First-principles data

zinc-blende Si₀.₅Ge₀.₅, Ru incorporated on the Si sublattice, an ordered alloy, in its lowest form at each charge by DFT (r2SCAN) (remark: the same atoms are lower as another defect; not checked against measurements) -> principal value of the isotropic elastic dipole tensor, P, for q = 0 (positive = expansive) -0.4 eV
body-centered cubic tungsten, substitutional Cd by DFT (PBEsol) (remark: this method missed its lab check) -> principal value of the isotropic elastic dipole tensor, P (positive = expansive) 5.0 eV
nickel disilicide (NiSi₂) (Fm-3m, No. 225), Sn incorporated on the Ni sublattice by RPBE (remark: not checked against measurements) -> principal value of the isotropic elastic dipole tensor, P (positive = expansive) 24.2 eV
periclase (magnesium oxide), Cu at an interstitial site, in the lowest form on its migration path by DFT (PBEsol) (remark: not checked against measurements) -> isotropic elastic dipole in charge state +1 with the Fermi level at the VBM (positive for lattice expansion) 20.7 eV
rock-salt TiC (Fm-3m), N on C's site by DFT (r2SCAN) (remark: not checked against measurements) -> principal value of the isotropic elastic dipole tensor, P (positive = expansive) -2.4 eV
B2 RuAl (Pm-3m), Sn on Ru's site by DFT (PBEsol) (remark: not checked against measurements) -> principal value of the isotropic elastic dipole tensor, P (positive = expansive) 11.6 eV
fcc cobalt, substitutional Pd by DFT (PBEsol) (remark: the same calculation in RPBE missed its lab check) -> principal value of the isotropic elastic dipole tensor, P (positive = expansive) 7.3 eV
diamond cubic silicon, substitutional Sc, in its lowest form at each charge by DD-r²SCAN -> isotropic elastic dipole in charge state -1 with the Fermi level at the VBM (positive for lattice expansion) 9.3 eV
Ni (Fm-3m), Cd on Ni's site by DFT (PBEsol) (remark: the same calculation in RPBE missed its lab check) -> principal value of the isotropic elastic dipole tensor, P (positive = expansive) 11.2 eV
3C-silicon carbide, Mo incorporated on the Si sublattice, in its lowest form at each charge by DFT (r2SCAN) (remark: not checked against measurements) -> principal value of the isotropic elastic dipole tensor, P, for q = 0 (positive = expansive) 10.7 eV
Al (Fm-3m), vacancy of Al by DFT (r2SCAN) (remark: the same calculation in PBEsol missed its lab check) -> principal value of the isotropic elastic dipole tensor, P (positive = expansive) -2.3 eV
C (Fd-3m), interstitial Mg, in the lowest form on its migration path by DFT (r2SCAN) (remark: this method missed its lab check) -> isotropic elastic dipole in charge state +2 with the Fermi level at the VBM (positive for lattice expansion) 41.1 eV
rock-salt ZrN (Fm-3m), Ag on Zr's site by DFT (PBEsol) (remark: not checked against measurements) -> principal value of the isotropic elastic dipole tensor, P (positive = expansive) 3.9 eV
CaF2-type cobalt disilicide, Si antisite on the Co site by DFT (r2SCAN) (remark: not checked against measurements) -> principal value of the isotropic elastic dipole tensor, P (positive = expansive) 9.0 eV
L12 Al3Sc (Pm-3m), Hf on Sc's site by DFT (r2SCAN) (remark: not checked against measurements) -> principal value of the isotropic elastic dipole tensor, P (positive = expansive) -1.1 eV
zinc-blende GaAs (F-43m), interstitial Na, in the lowest form on its migration path by DFT (r2SCAN) (remark: this method missed its lab check) -> isotropic elastic dipole in charge state +1 with the Fermi level at the VBM (positive for lattice expansion) 7.5 eV